Simulation summary

An In atom (bonded to 6 O at 2.08 to 2.38 Å) in amorphous InGaZnO₄ (a-InGaZnO₄) (melt-quench model no. 2, without defects) was studied in DFT (r2SCAN) (remark: such values missed their lab check, which had only other elements; a learned potential made the glass), where its ¹¹⁵In NMR quadrupolar coupling parameter C_Q equals 187 MHz and its quadrupolar asymmetry equals 0.74.